r2SCAN+rVV10 and r2SCAN run on MgHgSn2P4 [I-4] finished: C11 = 92.2 GPa, C12 = 53.9 GPa, C13 = 54.3 GPa, C33 = 90.6 GPa, C44 = 41.2 GPa, C66 = 41.0 GPa
r2SCAN run on LaAgMo2O8 [I-4] finished: C11 = 127 GPa, C12 = 71.0 GPa, C13 = 56.9 GPa, C33 = 115 GPa, C44 = 22.8 GPa, C66 = 38.3 GPa
r2SCAN run on AgPtAsS₂ [No. 36] finished: C44 = 1.3 GPa, C55 = 37.3 GPa, C66 = 28.1 GPa
r2SCAN+U and HSE06 run on MgNiGa₄O₈ [No. 160] finished: C11 = 337 GPa, C12 = 136 GPa, C13 = 118 GPa, C33 = 336 GPa, C44 = 73.7 GPa, C14 = 28.5 GPa
r2SCAN run on hexagonal calcium monoaluminate finished: C11 = 176 GPa, C12 = 83.8 GPa, C13 = 40.2 GPa, C33 = 116 GPa, C44 = 43.0 GPa
r2SCAN+rVV10 and r2SCAN run on Cd3Zn2TeSe4 [Imm2] finished: C11 = 81.7 GPa, C12 = 31.5 GPa, C13 = 44.5 GPa, C22 = 93.2 GPa, C23 = 50.5 GPa, C33 = 67.3 GPa
r2SCAN+rVV10 and r2SCAN run on Bi2O2(TeO3) [Aem2] finished: C44 = 39.8 GPa, C55 = 26.0 GPa, C66 = 30.5 GPa
r2SCAN+U and HSE06 run on ZrVSi₂O₇ [No. 5] finished: C44 = 97.9 GPa, C55 = 94.9 GPa, C66 = 68.5 GPa, C15 = -14.1 GPa, C25 = 36.9 GPa, C35 = 16.2 GPa
r2SCAN+rVV10 and r2SCAN run on indium sesquiselenide (In₂Se₃) [No. 44] finished: C44 = 20.4 GPa, C55 = 22.1 GPa, C66 = 6.1 GPa
r2SCAN run on LiSi₂N₃ [No. 36] finished: C44 = 146 GPa, C55 = 113 GPa, C66 = 116 GPa
r2SCAN+rVV10 and r2SCAN run on CsC₄O₃SF₉ [No. 4] finished: C44 = 6.3 GPa, C55 = 3.4 GPa, C66 = 11.5 GPa, C15 = 0.9 GPa, C25 = -0.3 GPa, C35 = -1.7 GPa
r2SCAN+rVV10 and r2SCAN run on NaH₆TeO₆F [No. 146] finished: C15 = -3.9 GPa
r2SCAN run on Mg₃MoN₄ [No. 31] finished: C44 = 67.2 GPa, C55 = 71.3 GPa, C66 = 58.2 GPa
r2SCAN+rVV10 and r2SCAN run on Mg₂TeS [No. 122] finished: C11 = 60.9 GPa, C12 = 42.6 GPa, C13 = 42.7 GPa, C33 = 60.6 GPa, C44 = 25.1 GPa, C66 = 23.7 GPa
r2SCAN+rVV10 and r2SCAN run on aluminium monoselenide (AlSe) [No. 186] finished: C11 = 100 GPa, C12 = 27.6 GPa, C13 = 9.2 GPa, C33 = 32.7 GPa, C44 = 8.1 GPa
r2SCAN+rVV10 and r2SCAN run on C₆H₁₆Cl₂N₂O₃ [No. 4] finished: C11 = 43.0 GPa, C12 = 24.2 GPa, C13 = 17.8 GPa, C22 = 34.2 GPa, C23 = 14.0 GPa, C33 = 33.0 GPa
r2SCAN run on LaYSb₂O₈ [No. 82] finished: C11 = 229 GPa, C12 = 122 GPa, C13 = 78.6 GPa, C33 = 189 GPa, C44 = 37.6 GPa, C66 = 45.6 GPa
r2SCAN run on Na4MgGe2Se6 [C2] finished: C44 = 16.7 GPa, C55 = 21.1 GPa, C66 = 19.3 GPa, C15 = -0.6 GPa, C25 = 2.8 GPa, C35 = 0.0 GPa
r2SCAN run on CuGaCl₄ [No. 112] finished: C11 = 19.3 GPa, C12 = 6.6 GPa, C13 = 14.5 GPa, C33 = 29.2 GPa, C44 = 12.3 GPa, C66 = 5.9 GPa
r2SCAN+U and HSE06 run on lithium chromate(V) (Li₃CrO₄) [No. 19] finished: C44 = 32.2 GPa, C55 = 36.3 GPa, C66 = 44.0 GPa
r2SCAN run on ZnBe₃Se₄ [No. 215] finished: C11 = 121 GPa, C12 = 53.6 GPa, C44 = 59.4 GPa
r2SCAN and HSE06 run on AgMg₃(CO₃)₄ [No. 5] finished: C11 = 151 GPa, C12 = 83.9 GPa, C13 = 83.1 GPa, C22 = 220 GPa, C23 = 50.1 GPa, C33 = 184 GPa
r2SCAN+rVV10 and r2SCAN run on BaAu2GeSe2S2 [C2] finished: C46 = -3.9 GPa
r2SCAN run on Lu(CH₃ON)₂(HCO₂)₃ [No. 5] finished: C11 = 81.6 GPa, C12 = 33.4 GPa, C13 = 31.1 GPa, C22 = 47.0 GPa, C23 = 27.3 GPa, C33 = 70.4 GPa
r2SCAN+rVV10 and r2SCAN run on AgGaSnSe4 [I-4] finished: C11 = 47.6 GPa, C12 = 21.5 GPa, C13 = 30.9 GPa, C33 = 50.5 GPa, C44 = 25.2 GPa, C66 = 21.8 GPa
r2SCAN run on hafnium zirconate (HfZrO₄) [No. 4] finished: C44 = 89.1 GPa, C55 = 129 GPa, C66 = 91.8 GPa, C15 = 4.1 GPa, C25 = 0.9 GPa, C35 = 0.2 GPa
r2SCAN+U+rVV10 and HSE06 run on (NH₄)₂VOF₄ [No. 33] finished: C44 = 22.0 GPa, C55 = 15.8 GPa, C66 = 24.6 GPa
r2SCAN run on dialuminium titanium pentaoxide (Al₂TiO₅) [No. 36] finished: C44 = 85.8 GPa, C55 = 139 GPa, C66 = 77.7 GPa
r2SCAN+U and HSE06 run on CrGeMoO₆ [No. 102] finished: C11 = 334 GPa, C12 = 212 GPa, C13 = 175 GPa, C33 = 469 GPa, C44 = 140 GPa, C66 = 239 GPa
r2SCAN+U and HSE06 run on TiV₃O₈ [No. 9] finished: C46 = -5.0 GPa
PBEsol+U run on RhF4 [Fdd2] finished: C44 = 22.6 GPa, C55 = 18.0 GPa, C66 = 44.5 GPa
r2SCAN+rVV10 and r2SCAN run on MoO2Cl2·H2O [Pmn21] finished: C11 = 31.4 GPa, C12 = 16.5 GPa, C13 = 12.5 GPa, C22 = 85.3 GPa, C23 = 15.9 GPa, C33 = 36.7 GPa